Calculated properties

black dioptase (copper metasilicate) (space group R-3), double counting: following, bands: pbesol, kelvin: 600
functional: PBEsol+DMFT at 600 K, paramagnetic
paramagnet's largest lasting local moment along one axis by DMFT: 0.86 μB
largest instantaneous local moment along one axis by DMFT: 0.94 μB

HfMn3Co4 (space group Im-3m)
functional: r2SCAN
bulk modulus: 181 GPa

Bi2MnSnS6 (space group P21/c)
functional: r2SCAN+rVV10
magnetic moment: 0.00 μB/atom

In2HfO5 (space group Cmcm)
functional: r2SCAN
magnetic moment: 0.00 μB/atom

Cr9Te (space group P4/nmm)
functional: r2SCAN+rVV10
remark: the magnetic order is undecided
largest atomic moment: 2.97 μB
magnetisation: 0.30 T
size of the spin polarisation at Fermi level: 44 %

wurtzite zinc oxide
functional: r2SCAN
density: 5.72 g/cm³
cohesive energy: 3.79 eV/atom
observed: density = 5.606 g/cm³ (zincite), cohesive energy = 3.78 eV per atom (heats of formation)

Fe2O3 (ferric oxide) (space group I2_12_12_1)
functional: HSE06
largest atomic moment: 4.00 μB
magnetisation: 0.54 T
lead of parallel spins over the best other order: -266 meV per magnetic atom
observed: Fe2O3 (spinel, Fd-3m): saturation magnetisation = 0.524 T (cation-deficient spinel, varies with heat treatment and atmosphere); Fe2O3 (α, corundum, R-3c): ordered moment = 5 μB (for Fe, approximate, neutron diffraction)

ordered ZnSn0.5Si0.5N2 (space group I-4)
functional: r2SCAN+rVV10
density: 5.93 g/cm³
energy above competing phases: 25 meV/atom
cohesive energy: 4.42 eV/atom

La2MgPtSe5 (space group P2_1)
functional: PET-MAD, harmonic, on a structure that the potential relaxed and DFT didn't
lowest optical phonon at Γ (negative if imaginary) by a learned potential: 12 cm⁻¹
highest phonon at Γ without the LO shift by a learned potential: 348 cm⁻¹
lowest phonon among the waves that double the cell (negative if imaginary) by a learned potential: 6 cm⁻¹
most imaginary phonon (negative, or 0 if there is none) by a learned potential: 0 cm⁻¹
top of the phonon spectrum by a learned potential: 348 cm⁻¹
mean phonon frequency by a learned potential: 131 cm⁻¹

KLaTaMoO6 (space group P1)
functional: HSE06
theoretical least direct gap: 2.05 eV

Hf2TaC (space group C222_1)
functional: r2SCAN
volume: 17.1 Å³/atom

B2O3 (boron oxide) (space group R-3c), (0001) surface plane
functional: r2SCAN
surface energy: 0.06 J/m2
observed: B2O3 (phase not stated): mean surface energy = 0.096 J/m² (solid)

Ti2CuSn (space group Fm-3m), treated as non-magnetic
functional: r2SCAN
density: 6.92 g/cm³
cohesive energy: 4.27 eV/atom
states at Fermi level: 1.117 per eV per atom

Ca2SiO4 (dicalcium silicate) (space group I-42d), (101) surface plane
functional: r2SCAN
remark: may be polar
surface energy: 1.47 J/m2

Sr2HfZn (space group P4/nmm)
functional: r2SCAN
remark: the magnetic order is undecided
largest atomic moment: 0.02 μB
magnetisation: 0.01 T
size of the spin polarisation at Fermi level: 11 %

Zr2SBr2 (space group R-3m), (0001) surface plane
functional: r2SCAN+D4
work function: 3.65 eV